{"formula": "pseudomorphic AlAs/GaAs(001)", "case": "model's 48 Ga atoms bonded to four As in the GaAs in a stack", "xc": "PBEsol on HSE06 geometries", "remark": "atoms' shifts narrowly missed their lab check; one small model of the interface", "mean initial-state ΔBE(Ga 2p) relative to the GaAs interior average [eV]": 0.01, "lowest initial-state contribution to the gallium 2p chemical shift from the mean peak position inside the GaAs [eV]": -0.01, "highest initial-state contribution to the Ga 2p XPS shift from the mean line inside the GaAs [eV]": 0.03}